{"formula": "Li2MnF6", "sg": "P-31c", "case": "+3% uniaxial strain along [0001]", "xc": "PBEsol+U", "net moment [μB per atom]": 0.3}
{"formula": "MnCoP", "sg": "#62", "xc": "PW91", "net moment [μB per atom]": 0.9, "experiment": "saturation moment per atom = 1 μB (approximate)"}